DFT results

## monoclinic Hf2 N2 O1 in P2₁/c
r²SCAN shifted to the HSE06 gap results
optical absorption edge at 1 μm⁻¹ (direct transitions only): 3.75 eV
computed excess of the optical onset over the energy gap: 0.45 eV
optical absorption edge at 10 μm⁻¹ (direct transitions only): 4.01 eV
absorption coefficient at 589 nm from direct transitions: 0.00 per μm
ideal PCE at 0.5 μm absorber thickness (direct transitions only): 0.5 %

## triclinic C₁₀H₁₃Cl₃S₂Se in P1̄
r²SCAN+rVV10 shifted to the HSE06 gap results
optical absorption edge at 1 μm⁻¹ (direct transitions only): 4.11 eV
computed excess of the optical onset over the energy gap: 0.59 eV
optical absorption edge at 10 μm⁻¹ (direct transitions only): 4.96 eV
absorption coefficient at 589 nm from direct transitions: 0.00 per μm
ideal PCE at 0.5 μm absorber thickness (direct transitions only): 0.2 %